Simulation summary

V atom dissolved interstitially in amorphous SiO2, charge 0, mean over cells' lowest sites by r²SCAN (remark: this method missed its lab check; a learned potential made the glass) → nearest-neighbor distance of V 1.92 Å
hexagonal zirconium (Zr) in P63/mmc, V substituting for Zr at the I2 intrinsic stacking fault on (0001) by r²SCAN → d_NN(V), site closest to fault plane 3.123 Å, d_NN(V) far from the fault 3.075 Å, relaxation volume at a bulk-like site far from the fault plane -7.3 Å3